compound & system & theory & remark & q_Al (IAO, ground state) [e] \\
\hline
Al$_{2}$O$_{3}$ on In$_{3}$GaZn$_{2}$O$_{8}$ (both amorphous) & Al atom (bonded to 4 O at 1.73 to 1.83 Å; 2.4 Å from the defect's centre; 0.8 Å into the amorphous Al2O3 from the interface) at an O vacancy with added H (charge +3; 1.2 Å into the amorphous In3GaZn2O8 from the interface) in a stack & HSE06 hybrid DFT & one small model of the interface; includes a wider rearrangement of the stack; atoms move off their sites; the passivant doesn't stay bonded at the defect & 1.40 \\
amorphous Al2O3 on amorphous SiO2 & Al atom (bonded to 4 O at 1.68 to 1.82 Å; 2.3 Å from the defect's centre; 1.1 Å into the amorphous Al2O3 from the interface) at an O vacancy with added H (charge +3; 0.6 Å into the amorphous Al2O3 from the interface) in a stack & HSE06 hybrid DFT & one small model of the interface; includes a wider rearrangement of the stack; atoms move off their sites; the passivant doesn't stay bonded at the defect & 1.39 \\